DFT results

the aqueous cleavage of the Si-N bond of SiH3-NHSiH3 (a cluster model of hydrogen-rich nitride or polysilazane) by acid hydrolysis with H3O⁺, 3 further explicit waters, etchant at 1 mol/L, associative path by ωB97M-V/C-PCM//B3LYP-D4 (remark: this method missed its lab check; no saddle was found, so a constrained structure stands in for it) => free energy of the Si–O bond-forming transition state TS1 relative to the isolated reactants at 25 °C 31.8 kJ mol⁻¹, ΔG(separated reactants → TS2) for Si–N bond cleavage with transfer of hydrogen at 25 °C 32.0 kJ mol⁻¹
Si–N bond cleavage by H$_{3}$PO$_{4}$ together with H$_{3}$O⁺ in the silicon nitride cluster model SiF$_{3}$-NHSiH$_{3}$ in aqueous solution, 3 further explicit waters, etchant at 1 mol/L, its parts already together, associative path by ωB97M-V/C-PCM//B3LYP-D4 (remark: this method missed its lab check; in ωB97M-V/SMD it lies below a neighboring minimum, so is no barrier from that side) => free energy of the Si–O bond-forming transition state TS1 relative to the isolated reactants at 25 °C 34.6 kJ mol⁻¹
wet-etch step in which aqueous F⁻ together with NH$_{4}$⁺ breaks the Si-O bond of Si(OSiH$_{3}$)F$_{2}$-OSiH$_{3}$ (cluster model for SiO$_{2}$), 3 further explicit waters, etchant at 1 mol/L, its parts already together, associative path by ωB97M-V/C-PCM//B3LYP-D4 (remark: this method missed its lab check; in ωB97M-V/SMD it lies below a neighboring minimum, so is no barrier from that side) => free energy of the Si–F bond-forming transition state TS1 relative to the isolated reactants at 25 °C 21.8 kJ mol⁻¹, Gibbs free energy change at 25 °C on going from the separated reactants to transition state 4 (breaking of the Si-O bond) 29.0 kJ mol⁻¹
strained SiO$_{2}$ etching by HF$_{2}$⁻(aq) (ring cluster SiF$_{2}$O(SiH$_{2}$O), Si-O bond broken at SiF$_{2}$-O), 3 further explicit waters, etchant at 1 mol/L, associative path by PBE0-D3(BJ)/SMD//B3LYP-D4 (remark: this method missed its lab check; no saddle was found, so a constrained structure stands in for it) => free energy of the Si–O bond-forming transition state TS1 relative to the isolated reactants at 25 °C 32.3 kJ mol⁻¹